formula & symmetry & theory & bulk modulus [GPa] \\
\hline
Ag$_2$SnTe$_4$Zn & No. 82 & r2SCAN+rVV10 & 47 \\
CuInNiY & No. 216 & r²SCAN & 102 \\